[DFT (PBEsol)] ErTlSe2 in R-3m (remark: without LO-TO splitting): highest Γ-point phonon frequency = 150 1/cm
[DFT (PBEsol)] CaAl2Cu4 in I4/mmm: atomic volume = 14.7 A^3/atom